Ga4In2P5As (P3m1, #156), Pb on the Ga site (site 2 of 4), doped with 6.25% lead / revPBE0 (remark: doubtful: the run may have ended in a false, metastable or unconverged electronic or spin state) / computed largest energy gap near the Fermi level: 0.489 eV / computed E_LUMO − E_HOMO: 0.000 eV / total magnetic moment per cell: 0.000 μ_B / largest local magnetic moment (spin contribution): 0.000 μ_B
alpha-dipotassium ditelluride / r2SCAN / computed largest energy gap near the Fermi level: 0.534 eV / computed E_LUMO − E_HOMO: 0.534 eV
ZrV2O7 (Pa-3), Ga substituting for Zr, 1 in 4 / HSE06 / computed largest energy gap near the Fermi level: 3.659 eV / computed E_LUMO − E_HOMO: 0.000 eV / total magnetic moment per cell: 1 μ_B / largest local magnetic moment (spin contribution): 0.117 μ_B [lab value: undoped ZrV2O7 (Pa-3): optical gap 2.05 eV (ceramic, 298 K, UV-vis absorption)]
Sr6GeO8 (Fm-3m), In substituting for Sr, 16.7% In / HSE06 / computed largest energy gap near the Fermi level: 2.222 eV / computed E_LUMO − E_HOMO: 0.000 eV
HgCd3Mg2S6 (Cm, #8), Bi on the S site (next to 3 Cd and 1 Mg), 1/18 substitution / r2SCAN / computed largest energy gap near the Fermi level: 0.439 eV / computed E_LUMO − E_HOMO: 0.000 eV
ScLuY2O6 (P-6m2, #187), neutral Y monovacancy, 30 atoms/cell / DD-RSH-CAM / computed largest energy gap near the Fermi level: 2.795 eV / total magnetic moment per cell: 3 μ_B / largest local magnetic moment (spin contribution): 0.710 μ_B
CuLaBaS3 (Pnma, #62), As on the S site (site 1 of 3), 1/24 substitution / r2SCAN / computed largest energy gap near the Fermi level: 0.990 eV / computed E_LUMO − E_HOMO: 0.130 eV
HgAg2SiS4 (Pmn21, #31), Cu on the Hg site, 1/4 substitution / PBEsol / computed largest energy gap near the Fermi level: 0.709 eV / computed E_LUMO − E_HOMO: 0.000 eV
Pb6SSe2Te3 (P3m1, #156), In on the Pb site (site 1 of 6), 1/18 substitution / r2SCANh (remark: doubtful) / computed largest energy gap near the Fermi level: 0.364 eV
RbGeSbBr6 (P312), neutral Br vacancy, 27-atom cell / HSE06 (remark: doubtful) / computed largest energy gap near the Fermi level: 1.353 eV
BiRb3F6 (R3, #146), neutral interstitial O, 30 atoms/cell / HSE06 / computed largest energy gap near the Fermi level: 3.217 eV / computed E_LUMO − E_HOMO: 1.640 eV / total magnetic moment per cell: 2 μ_B / largest local magnetic moment (spin contribution): 1.199 μ_B
LaInO3 (P21/m), neutral O vacancy (site 3 of 3), 30-atom cell / HSE06 / computed largest energy gap near the Fermi level: 2.628 eV / computed E_LUMO − E_HOMO: 2.628 eV
InNaK2As2 (C2/c, #15), P on the As site, 1/8 substitution / DD-RSH-CAM / computed largest energy gap near the Fermi level: 1.629 eV / computed E_LUMO − E_HOMO: 1.629 eV
MgCd5S4Te2 (Cm) / TM / computed largest energy gap near the Fermi level: 0.971 eV / computed E_LUMO − E_HOMO: 0.971 eV
rock-salt zinc oxide, neutral O monovacancy, 32 atoms/cell / HSE06 / computed largest energy gap near the Fermi level: 2.277 eV / computed E_LUMO − E_HOMO: 2.277 eV [lab value: undoped ZnO (phase not stated): band gap 3.2 eV (near room temperature)]
Hf2ZrSn2Se10 (P-3m1) / r2SCAN+D3(BJ) / computed largest energy gap near the Fermi level: 0.719 eV / computed E_LUMO − E_HOMO: 0.719 eV